Computed values

With r²SCAN, we obtain for the (11-20) surface of SnSiGe2 (P3m1) (8.2 Å film, hydrogen-capped) (remark: doubtful: it includes the strain energy of another functional's geometry) a surface energy referenced to the bulk and molecular H₂ of 0.279 J m⁻².